Computed values

Within r²SCAN+rVV10, Ba4PbBr10 (No. 71) is found to have a volume of 36 Å³/atom.